First-principles data

When Cd3SSeTe (space group Imm2) is calculated with PET-OMat-S (machine-learned potential), the volume is 30.6 Å³/atom. When Co2CuIn (space group P3m1) is calculated with DFT-PBE (remark: doubtful), the spin polarisation near the Fermi level is -51.32 %. When MgSc2O4 (space group I4/mmm) is calculated with r2SCAN+rVV10, the volume is 10.7 Å³/atom. When ErS (space group F-43m) (under biaxial strain of -1.5% in the (001) plane) is calculated with DFT-PBE, the density is 5.537 g/cm³, the mean distance to the nearest neighbour is 2.688 Å, the shortest distance from Er to its first shell of neighbours is 2.688 Å, the longest distance from Er to its first shell of neighbours is 2.688 Å and the strain normal to the (001) plane is 2.289 %. Experimentally, unstrained ErS (Fm-3m) has a density of 8.38 g/cm³. We ran DFT-PBE on 3C-SiC (space group F-43m) ([001]–[110] shear strain: +2.4%) and found that its hole mass (harmonic mean over directions) is 0.508 m_e, its energy relative to the unstrained cell is 4.568 meV/atom and its shear stress is 5.707 GPa. When unstrained SiC (3C, F-43m) is measured, the hole mass is 0.45 m_e. When In3Ga2P3As2 (space group Imm2) (under biaxial strain of -0.5% in the (001) plane) is calculated with DFT-PBEsol, the lattice constant a is 4.058 Å, the lattice constant b is 4.069 Å, the lattice constant c is 29.20 Å, the density is 5.006 g/cm³, the mean distance to the nearest neighbour is 2.471 Å and the shortest distance from In to its first shell of neighbours is 2.532 Å. We ran DFT-PBE on MnFeCo6 (space group P4/mmm) and found that its volume is 11.0 Å³/atom. When Y2O3 (space group R-3c) ((0001) plane strained biaxially by +1.5%, remaining dimensions unchanged) is calculated with DFT-PBE, the mean distance to the nearest neighbour is 2.273 Å, the shortest distance from O to its first shell of neighbours is 2.273 Å and the longest distance from O to its first shell of neighbours is 2.383 Å.